H interstitial close to the Ge(001)/GeO2 interface, 6.3 Å into the Ge from interface 1, bonded to 2 Ge at charge +1, bonded to 1 Ge at charge -1
functional: HISS
remark: one site in one model; its depth differs with its charge; the same calculation in HSE06 missed its lab check
Fermi energy relative to the Ge VBM at which charge states +1 and -1 are equally stable: 0.56 eV